Simulation summary

With HSE06 hybrid DFT, we obtain for the cesium hydride CsH₃ [No. 160] a calculated band gap of 4.22 eV. With r2SCAN meta-GGA, we obtain for the iron chromium oxide FeCrO₃ [No. 148] a density of 5.28 g/cm³, an energy above competing phases of 19 meV/atom and a cohesive energy of 5.38 eV/atom. When FeCrO3 (R-3c) is measured, the density is 5 g/cm³. With PBEsol+DMFT at 600 K, paramagnetic, we obtain for the cesium manganese phosphide CsMnP [No. 129] (double counting: following, kelvin: 600) a paramagnet's gap by DMFT of 0.6 eV, a paramagnet's largest lasting local moment along one axis by DMFT of 4.5 μB and a largest instantaneous local moment along one axis by DMFT of 4.56 μB. With r²SCAN+U, we obtain for the manganese thorium niobium oxide MnThNb₂O₈ [No. 5] a net magnetic moment of 0.00 μB per atom. With r²SCAN+U, we obtain for the rubidium silver chromium fluoride Rb₂AgCrF₆ [No. 225] a volume of 16.0 Å³ per atom. Calculations on CsCu2I3 [Cmcm] with DFT (PBE) yield a net magnetic moment of 0.00 μB per atom. Calculations on the nickel hafnium sulfide NiHfS₂ [No. 156] (treated as non-magnetic) with r2SCAN meta-GGA yield a volume of 16.7 Å³ per atom. Calculations on the rubidium manganese ruthenium oxide RbMn₂RuO₆ [No. 12] with r2SCAN meta-GGA yield a density of 5.21 g/cm³, an energy above competing phases of 10 meV/atom and a cohesive energy of 4.85 eV/atom. With r2SCAN meta-GGA, we obtain for Ag2HgO2 [I41/a] a density of 8.58 g/cm³, an energy above competing phases of 65 meV/atom and a cohesive energy of 2.58 eV/atom. Calculations on intermetallic MgMnCo₄ [No. 216] with r2SCAN meta-GGA yield a largest atomic moment of 3.81 μB, a magnetisation of 1.64 T, a size of the spin polarisation at Fermi level of 58 % and a lead of parallel spins over the best other order of 164 meV per magnetic atom. Calculations on Li2CuSiO4 [I-42m] with r2SCAN meta-GGA yield a formation energy of -2.19 eV per atom. Calculations on the cesium tin telluride Cs₃SnTe [No. 194] with DFT (PBE) yield a net magnetic moment of 0.00 μB per atom.